DFT results

GGA-PBEsol predicts that BaAlGeH [P3m1, No. 156] (biaxially strained by -1% in the (0001) plane) has a relative change in the (0001) interplanar spacing of 0.786 %.
GGA-PBEsol gives Ti2AlN [P63/mmc] (-1.2% biaxial strain in the (0001) plane) a relative change in the (0001) interplanar spacing of 0.766 %.
rev-vdW-DF2 predicts that boron nitride [P-6m2, No. 187] (biaxially strained by -1.5% in the (0001) plane) has a relative change in the (0001) interplanar spacing of -0.062 %.
r²SCAN predicts that NaNCO [R3m, No. 160] (biaxially strained by +1.2% in the (0001) plane) has a relative change in the (0001) interplanar spacing of -0.532 %.
GGA-PBEsol predicts that zinc germanium nitride [R-3m, No. 166] (biaxially strained by -0.5% in the (0001) plane) has a relative change in the (0001) interplanar spacing of 0.225 %.
GGA-PBEsol gives hcp Hf [P63/mmc] (+1% biaxial strain in the (0001) plane) a relative change in the (0001) interplanar spacing of -0.677 %.
r²SCAN predicts that SiSn [P6_3mc, No. 186] (biaxially strained by +0.75% in the (0001) plane) has a relative change in the (0001) interplanar spacing of -0.246 %.
GGA-PBEsol predicts that B2PSb [R3m, No. 160] (biaxially strained by +3% in the (0001) plane) has a relative change in the (0001) interplanar spacing of -0.746 %.
GGA-PBEsol predicts that MgZnSe2 [R-3m] (+2% biaxial strain in the (0001) plane) has a relative change in the (0001) interplanar spacing of -1.308 %.
GGA-PBEsol predicts that calcite calcium carbonate (biaxially strained by +0.8% in the (0001) plane) has a relative change in the (0001) interplanar spacing of -1.106 %.
GGA-PBEsol predicts that 2H-silicon carbide [P6_3mc, No. 186] (biaxially strained by +1.6% in the (0001) plane) has a relative change in the (0001) interplanar spacing of -0.318 %.
GGA-PBEsol gives ScAlN2 [R-3m, No. 166] (biaxially strained by -1.6% in the (0001) plane) a relative change in the (0001) interplanar spacing of 0.593 %.